YSnVS5 in #11 was studied in r2SCAN+rVV10, where its average volume per atom equals 20.8 Å3/atom. Within r2SCAN+rVV10, Mg5Se3S2 in #5 is found to have an average volume per atom of 24.6 Å3/atom. Within PBEsol, Cu5Ga3 in #25 is found to have a formation enthalpy of -0.10 eV/atom. LaNdAcMnPO3Te in #129 was studied in HSE06 (remark: 4f moments left out), where its maximum local magnetic moment equals 4.11 μB. Within HSE06, CuFeO2 in #62 is found to have a formation enthalpy of -1.23 eV/atom. In the lab, CuFeO2 (R-3m) shows a formation enthalpy of -1.38 eV/atom (single crystal, 298 K). Within r2SCAN, Ba2NiGe2P5 in #2 is found to have a computed energy gap of 0.00 eV. Within r2SCAN, V5CrGa3N3 in #12 is found to have a total magnetic moment per atom of 0.00 Bohr magnetons per atom. ThMo2Tc3O14 in #166 was studied in r2SCAN+U, where its calculated density equals 5.01 g/cc and its formation energy with respect to competing phases equals 83 meV/atom.